RPBE//r²SCAN+rVV10 predicts that the etch step (*N)SiF3 + HF(g) + HF(g) → *NH + HF(g) + SiF4(g) (HF breaking the last Si-N back bond, with a second HF as the proton's relay; once the site has reacted with 2 HF) on a-Si3N4 (NH2 areal density = 4.3 nm⁻², NH areal density = 4.3 nm⁻²) (scission of the 1.68 Å bond at the Si with starting bonds Si-F 1.57, 1.58, 1.59 Å and Si-N 1.68 Å, in-plane cell area 1.16 nm²) (remark: not checked against measurements; a proton is already shared or passed in the adsorbed state; one patch of a glass that a learned potential made; one site of one small amorphous model; the reference surface relaxed to a lower form; the surface is metastable, as it has a lower form) has a co-adsorption energy of both molecules before reaction (negative if bound) of -1.00 eV.
HSE06-D3(BJ)//r²SCAN+rVV10 predicts that the etch step (*CH2)Si(CH3)3 + HF(g) + H2O(g) → *CH3 + H2O(g) + SiF(CH3)3(g) (HF breaking the last Si-C back bond, with H2O as the proton's relay) on hydroxylated α-cristobalite SiO2(101) (4.9 OH/nm², single silanols) (1.63 nm² supercell) (remark: not checked against measurements) has a co-adsorption energy of both molecules before reaction (negative if bound) of -1.36 eV, a reaction energy (from the separated reactants to the separated products) of -1.14 eV, a reaction energy (from the separated reactants to the adsorbed products, before desorption) of -1.93 eV and a desorption energy of both gaseous products of 0.79 eV.
HSE06-D3(BJ)//r²SCAN+rVV10 with a ωB97M-V cluster correction gives the etch step (*Ge)2(*GeH)GeH + H2O(g) + H2O(g) → (*Ge)2GeH(OH) + *GeH2 + H2O(g) (H2O breaking the Ge-Ge dimer bond, with a second H2O as the proton's relay) on Ge(100)-(2×1), with one H on each dimer atom (1.28 nm² cell) (remark: not checked against measurements) a co-adsorption energy of both molecules before reaction (negative if bound) of -0.62 eV.